r²SCAN predicts that the (230) surface of LaYSb2Se6 in P21/c (remark: perhaps lowered by a distortion) has an E_surf of 0.39 J/m^2.

r²SCAN gives Bi2O3 in Pa-3 a net spin moment of 0.00 μB/atom.

r2SCAN+U predicts that SrNiCo2O6 in Cmcm has an atomic volume of 11.8 Å³/atom.

HSE predicts that Ir2B in P42/mnm has an atomic volume of 12.3 Å³/atom.